Q: What does r²SCAN+rVV10//rev-vdW-DF2 give for Ir(CH$_{2}$CHCH$_{2}$)(CO)$_{3}$(a) → Ir(CH$_{2}$CHCH$_{2}$)(CO)$_{2}$(a) + CO(a) on Ir(211) precovered with 7.7 × 10¹⁴ NH/cm² (simulation cell of 1.82 nm² in the surface plane) (remark: the same calculation in rev-vdW-DF2 missed its lab check on clean surfaces' barriers)?
A: The energy of the transition state relative to the gas-phase reactant is -3.79 eV.